| Formula | Case | Method | Remark | Result |
|---|---|---|---|---|
| P impurity in a Σ3 [1-10](112) symmetric tilt boundary of FCC Cu | number of solute atoms per unit GB area = 1.6 nm⁻² | RPBE | the same calculation in r2SCAN missed its lab check | most negative segregation energy among the sites, from the most stable site in bulk Cu (negative = attractive) -0.30 eV |
| reaction Ti(N(CH3)2)2* → Ti(N(CH3)2)* + N(CH3)2* on Si/Ti-terminated Ti5Si3(0001) | - | optB88-vdW//rev-vdW-DF2 | the same calculation in rev-vdW-DF2 missed its lab check; the program warned about an electronic state | activation energy from the adsorbed reactant 0.62 eV |
| atomic F adsorbed on bare β-Mo2N(001) | coverage 0.69 per nm² | vdW-DF2 | the surface is metastable, as it has a lower form; a bond of the surface opens | closest bonding distance of adsorbate F to surface Mo 1.96 Å |
| alpha-quartz silicon(IV) oxide | B_i, C2-symmetric defect with net charge +3 | r2SCAN | - | average B–O bond length over 4 bonds to the defect B 1.514 Å; net spin magnetic moment 0 μ_B |